DFT results

| crystal | space group | system | method | remark | result |
|---|---|---|---|---|---|
| an O vacancy near the interface of HfO2/SiO2 on Si(001) (model 2) | - | 0.3 Å into the amorphous HfO2 from interface 3, the second interface of SiO2 with HfO2, at a site bonded to 3 Hf | DFT-HSE06 | one site in one model; a metastable level; this method missed its lab check | mass-weighted structural difference between the equilibrium geometries in charge states +1 and 0 5.5 amu^½ Å |
| bare Mo2N(001) in its β phase | - | ordered monolayer of the thiol C8H18S (R-SH → RS* + ½ H2, R = octyl), coverage 5.54 molecules nm⁻², 1 per surface cell | rev-vdW-DF2 | this kind of calculation missed its lab check; r2SCAN+rVV10's magnetism here may be an artefact; such tilts were far too large | chain tilt angle from the surface normal 22 degrees |
| amorphous indium gallium zinc oxide with an atomic ratio of In:Ga:Zn = 1:4:1 | - | Zn atom (neighbours O at 1.95, 1.97, 2.06 and 2.08 Å; nearest metal Ga at 3.05 Å; 3.1 Å from the defect) at an O vacancy (charge +2; the missing O was bonded to 1 In, 1 Ga and 1 Zn; nearest metals Ga at 2.0 Å, Zn at 2.3 Å, In at 2.8 Å, Ga at 3.1 Å and Zn at 3.1 Å) | DFT-r2SCAN | not checked against measurements; a learned potential made the glass; includes a lasting rearrangement of the glass; without the cell's charged background, about 0.2 eV higher per unit of positive charge; with the core hole its sign may differ | initial-state contribution to the Zn 1s binding energy shift from the average over Zn atoms in the defect-free film 0.52 eV; initial-state Zn 1s core-level binding energy shift relative to the same atom in the defect-free structure 0.47 eV |
| aqueous cleavage of the Ge-O bond of GeF3-OSi(OH)3 (a cluster model of a silicate of Ge) by water | - | in neat water with 3 additional explicit waters, associative route | r2SCAN-D4/SMD//B3LYP-D4 | this method missed its lab check | maximum Gibbs energy rise from the reactants or any minimum to a later transition state at 25 °C 44.4 kJ mol⁻¹; base-10 logarithm of the per-bond Eyring rate (s⁻¹) in neat water at 25 °C 5.0 |
| H2O2-induced Nb–N bond breaking without O–O dissociation at an oxidized niobium nitride surface in water (cluster model: NbO(OH)2-NHNbO(OH)2) | - | 3 addl. explicit H2O, 1 M etchant, alt. path (not lowest found), ligand association at the metal first | ωB97M-V/C-PCM//B3LYP-D4 | this method missed its lab check; the metal has fewer neighbors than in many solids, so may react far more easily than its film; the metal may hold too few waters; ωB97M-V's barriers on metals are below measured ones; forms with a further bridge, which can be much lower, were left out | maximum Gibbs energy rise from the reactants or any minimum to a later transition state at 25 °C 36.3 kJ mol⁻¹ |
| antipolar orthorhombic (Pbca) ZrO2 doped with 6.25 cat.% Ga, charge-compensated by oxygen vacancies on 1.56% of the O sites | - | in-plane lattice fixed to the polar phase's (001) plane at +2% biaxial strain, most stable orientation of this phase, one Zr30Ga2O63 special quasirandom structure | DFT (LDA) | not checked against measurements | shortest pseudocubic lattice parameter 4.896 Å; intermediate edge length of the pseudocubic cell 5.107 Å; length of the longest pseudocubic cell edge 5.301 Å |
| amorphous indium gallium zinc oxide with an atomic ratio of In:Ga:Zn = 1:2:1 | - | Ga atom (bonded to 4 O; 3.43 Å from the defect) at interstitial H (charge -1; as H on metal; nearest metals Ga at 1.5 Å, Zn at 2.3 Å, Ga at 3.1 Å, Ga at 3.2 Å and Ga at 3.2 Å) | LAK on r2SCAN geometries | such values missed their lab check; a learned potential made the glass; usually not the lowest form at this charge | ⁷¹Ga NMR quadrupolar coupling parameter C_Q 14.2 MHz |
| amorphous ternary oxide containing gallium and zinc in a mole ratio of 5 to 1 | - | Ga atom (bonded to 4 O at 1.78 to 1.89 Å), pristine, quenched model 5 | DFT-r2SCAN | such values missed their lab check; a learned potential made the glass | ⁷¹Ga NMR quadrupolar coupling parameter C_Q -22.4 MHz; EFG asymmetry parameter η 0.32 |
| substitutional C at the Ti site 5.1 Å below the Si/Ti-terminated TiSi(210) surface | - | in the b < c < a setting, C leaves the lattice site during relaxation | RPBE on rescaled rev-vdW-DF2 geometries | the same calculation in rev-vdW-DF2 missed its lab check on pure metals | formation energy of substitutional C at the Ti site with respect to CH4(g) − 2 H2(g) and Ti(s) 5.90 eV |
| 4H-CSi | - | S_C–Ti_Si pair, 4H polytype, charge +2, on the C site with 4 Si at 1.89 Å and the Si site with 4 C at 1.88 to 1.89 Å, atom: S with 3 Si at 2.19 Å and 1 Ti at 2.46 Å, part of the defect | HSE06 ΔSCF on r2SCAN geometries | such values missed their lab check, which had only other elements | ΔEB(S 2p) relative to S_C (q = +2) -0.44 eV |
| amorphous ternary oxide containing indium and gallium in a mole ratio of 1 to 5 | - | In atom (bonded to 5 O; 3.75 Å from the defect) at an O vacancy (charge +2; the missing O was bonded to 3 Ga; nearest metals Ga at 2.1 Å, Ga at 2.5 Å, Ga at 2.8 Å, Ga at 3.1 Å and Ga at 3.2 Å) | DFT-r2SCAN | such values missed their lab check, which had only other elements; a learned potential made the glass | ¹¹⁵In quadrupole coupling C_Q (eQV_zz/h) -269 MHz; EFG asymmetry parameter η 0.54 |
| adsorbate-free rutile-type SnO2(110) | - | ordered monolayer of the thiol C11H22S (R-SH → RS* + H*, R = undec-10-enyl, H* on a surface anion), coverage 4.66 molecules nm⁻², 2 per surface cell | rev-vdW-DF2 | this kind of calculation missed its lab check; sensitive to the slab's thickness | z_max(molecules) − z_max(uncoated surface), excluding H atoms 13.1 Å |
| aqueous cleavage of the Si-Sb bond of SiH2(OH)-SbH2 (a cluster model of antimony-doped silicon) by water (helped by NH3) | - | plus 3 explicit H2O, etchant conc. 1 M, proceeding directly with no adduct on a path other than the lowest found | ωB97M-V/SMD//B3LYP-D4 | this method missed its lab check | maximum Gibbs energy rise from the reactants or any minimum to a later transition state at 25 °C 58.4 kJ mol⁻¹ |
| surface reaction SiCl4_ad → SiCl3_ad + Cl_ad on Si-terminated WSi2(112) (tetragonal phase) in the presence of 2.4 coadsorbed O per nm² | - | supercell area of 1.24 nm² | RPBE//rev-vdW-DF2 | the surface itself rearranges; the layer has a lower arrangement that the search missed; counts from the reactant's rearranged layer; the top may be too high, as its layer is in a higher form than the reactant's | reverse activation energy relative to the separately adsorbed products 2.59 eV |
| amorphous ternary oxide containing indium and zinc in a mole ratio of 1 to 5 | - | O atom (bonded to 1 In and 3 Zn; 3.11 Å from the defect) at an O vacancy (charge +2; the missing O was bonded to 1 In and 3 Zn; nearest metals Zn at 2.0 Å, Zn at 2.2 Å, Zn at 2.5 Å, In at 2.6 Å and In at 3.3 Å) | HSE06 on r2SCAN geometries | such values missed their lab check; a learned potential made the glass | ¹⁷O quadrupole coupling C_Q (eQV_zz/h) -1.78 MHz |
| β-Si3N4 | P63/m | interstitial H next to interstitial H, net spin 1 μB at charge -1 and 0 μB at charge -2, in a metastable form at charge -2 | DD-r2SCAN | one charge is never the lowest (negative U); the pair isn't bound at some charges | (−/2−) CTL above the VBM 6.12 eV; (−/2−) CTL below the CBM 0.83 eV |
| unsupported (111) nanosheet comprising 6 cationic layers of orthorhombic Pca21-ZrO2 | - | polar axis c, 1 OH⁻ on the positive face and 1 H⁺ on the negative face, with 2 La for Zr and 1 O vacancy per 46 Å² cell, dopants in the outermost cation layer at the positive face | r2SCAN+rVV10 | not checked against measurements; sensitive to the arrangement of H | vacuum-level step change ΔΔE_vac (doped minus undoped, positive minus negative side of the polarisation) -1.21 eV |
| β-Ga2O3 | - | Al_Ga–Zn_Ga pair, charge 0, spin 1/2, on the Ga site with 4 O at a mean 1.84 Å and the Ga site with 6 O at a mean 2.00 Å, about C1 symmetry, nucleus: Ga with 4 O at 1.83 to 1.86 Å, 3.22 Å from the atom with the most spin | DFT-HSE06 | the isotropic part lacks core polarization | smallest-magnitude principal value of the ⁶⁹Ga hyperfine tensor -21.3 MHz; gallium-69 hyperfine parameter along the principal axis of second-strongest coupling -22.9 MHz; ⁶⁹Ga principal hyperfine coupling constant (largest in magnitude) -23.2 MHz |
| baddeleyite (O2Zr) | - | C_i center, spin-polarized, total moment 1 μB at charge state -3 and 0 μB at charge state -4, not the lowest-energy structure but a metastable one at charge state -3 | HISS + one-dimensional multiphonon theory with HSE06 coupling | one charge is never the lowest (negative U); the same atoms are lower as another defect; the repulsion is overstated; depends on where the coupling is taken; such values missed their lab check badly, and real capture can be far faster | electron capture cross-section σn at 300 K via direct multiphonon emission, defect charge q = -3 before capture 1.8e-20 cm² |
| reaction Ir(MeCp)(chd)(g) + 41/3 O2(g) → Ir(s) + 12 CO2(g) + 25/6 H2(g) + 10/3 H2O(g) | - | chd: 1,3-cyclohexadiene | rev-vdW-DF2 | this method missed its lab check, putting depositions too far uphill | reaction energy (electronic) -56.07 eV; Gibbs free energy change at 200 °C for gaseous reactants and products each at 1 bar -59.11 eV; Gibbs free energy change at 300 °C for gaseous reactants and products each at 1 bar -59.67 eV; Gibbs free energy change at 400 °C for gaseous reactants and products each at 1 bar -60.25 eV |
| near-interface H interstitial in Al2O3/Ge(001) | - | 0.7 Å into the amorphous Al2O3 from interface 1, the upper (001) face of Ge against Al2O3, bonded to 1 O at charge +1, bonded to 1 O at charge -1 | DFT-HSE06 | one site in one model; one charge is only metastable; includes a wider rearrangement of the stack; the H stays a proton, with its electrons on the stack's own atoms; its depth differs with its charge; this method missed its lab check; includes rebonding | unrelaxed charge transition level (0 → -1, initial-state geometry) with respect to the valence band top of Ge 0.45 eV; structural relaxation energy after vertical charging, q = 0 to q = -1 1.54 eV; mass-weighted structural difference between the equilibrium geometries in charge states 0 and -1 20.7 amu^½ Å |
| 2H-MoSe2 | - | vanadium substitutional on Mo | DFT-HSE06 | not converged with the cell's size; this method missed its lab check on levels | zero-phonon line for electron capture in charge state 0 1.16 eV; relaxation energy for electron capture in charge state 0 0.01 eV; photoluminescence peak energy for radiative recombination of a conduction-band electron with the defect in charge state 0 1.15 eV; PL FWHM (300 K, electron capture, initial charge 0) 0.05 eV |
| the reaction CH3CH2CH* → CH3CH2C* + H* on Al/Cu-terminated η2-CuAl(001) (axes b < c < a) | - | - | rev-vdW-DF2 | this method missed its lab check | transition-state energy relative to the adsorbed reactant 1.63 eV |
| a shorted capacitor of polar (Pca21) HfO2 (001) between Mo(110) electrodes | - | 8 cation planes thick, bcc Mo strained to fit the film, abrupt single-domain model, polarization counted from cubic fluorite, with 1/2 O added for each outermost cation at its top interface | PBEsol on r2SCAN+rVV10 geometries | not checked against measurements; such voltages were far off in lab checks, mostly with the wrong sign | built-in voltage (ΦBn,top − ΦBn,bottom)/q at D = 0 -0.35 V |
| bare Ta(110) | - | F atom (bonded to 3 Ta of the surface; one of 2 alike) of reacted XeF2 (split into Xe (with no bond to the surface) and 2 × F (on Ta)), coverage 0.81 per nm² | r2SCAN on r2SCAN+rVV10 geometries | other products may be lower | Bader charge on F in the ground state -0.79 e; Bader charge of F with the core hole (hole charge included) -0.10 e; change in adsorbate Bader electron population from the ground state to the core-hole state (overestimates electron transfer) 0.34 |
| O(2×1)/W(110) with threefold-hollow adsorption at θ_O = 0.5 | - | C atom (in C2H5; bonded to 3 H and C) of the adsorbed product of the step ZnEt2 → ZnEt* + Et*, areal coverage of 0.88 per square nanometer | PBEsol ΔSCF on r2SCAN+rVV10 geometries | its lab check passed, but had no case like this; the product may have lower forms | C 1s core-level binding energy relative to EF (calibrated against one experimental peak) 284.16 eV |
| AlNi | Pm-3m, #221 | vacancy-mediated Zr diffusion, starting from an Zr_Ni–V_Ni pair, whose minimum-energy arrangement puts Zr on the Al sublattice | DFT-r2SCAN | - | Zr magnetic moment at the saddle point 0 Bohr magnetons; relaxation volume ΔV_rel at the transition state 19.2 Å3; minimum Zr-Ni distance at the transition state 2.39 Å; minimum Zr-Al distance at the transition state 2.74 Å |
| two-Si-backed N dangling-bond trap near Si3N4 on polar-face Al0.25Ga0.75N | - | 4.8 Å into the amorphous Si3N4 from interface 2, the N face, (000-1), of Al0.25Ga0.75N against Si3N4, total charge 0, reaction: N-H + H′2 → N-H′ + HH′ | DFT-HSE06 | one path at one site in one model; more than one step, with one saddle converged; HSE06 and r2SCAN have different tops; not checked against measurements | activation barrier in the forward direction 0.98 eV; reverse barrier 0.98 eV |
| the second intermediate in the aqueous cleavage of the Ti-O bond of Ti(OSiH3)2(OH)-OSiH3 (a cluster model of a silicate of Ti) by F⁻ | - | 3 further explicit waters, etchant at 1 mol/L, a path on which the metal first binds the new group; at this point: with the bond whole and a new group other than water on the metal | B3LYP-D4/C-PCM | - | interatomic distance r(Ti-O) for the bond to the departing group 2.236 Å; new-bond length d(Ti–F) 1.877 Å; angle of the new bond relative to the bond to the leaving group 168 degrees |
| amorphous InGaZnO4 slab bearing 6.9 OH per square nanometer of surface | - | band of the torsion of CH3 bonded to C (2 modes per cell) at the reacting site before the step O-SiH2(NHtBu)* + H2O → O-SiH2(OH)* + tBuNH2 (earlier: SiH2(NHtBu)2 binds at O-H and loses NHtBu as tBuNH2), 1.2 nm² surface cell | DFT-PBEsol | such values missed their lab check in r2SCAN+rVV10; one small patch, and a learned potential made the glass | mean harmonic wavenumber weighted by IR intensity 270 1/cm |
| gas-phase addition Mo((CH3)3CN)2Cl2 + SiH4 → MoH(SiH3NC(CH3)3)((CH3)3CN)Cl2 | - | - | transition-state theory with Eckart tunneling on PW6B95-D3(BJ)//ωB97X-D3(BJ) | not checked against measurements; may be far slower at low pressure | log10(k∞/cm³ molecule⁻¹ s⁻¹) at 100 °C -24.8; log10(k∞/cm³ molecule⁻¹ s⁻¹) at 200 °C -22.6; log10(k∞/cm³ molecule⁻¹ s⁻¹) at 300 °C -21.1; log10(k∞/cm³ molecule⁻¹ s⁻¹) at 400 °C -20.0 |
| O vacancy with added H near the amorphous La2O3/amorphous SiO2 interface | - | depth in a-La2O3 = 2.4 Å, relative to interface 1 | DFT-HSE06 | one site in one model | total spin magnetisation in charge state -1 0.00 Bohr magnetons; shortest bond length of the H atom, to La, charge state -1 2.518 Å; IAO charge of the H atom, charge state -1 -0.31 e |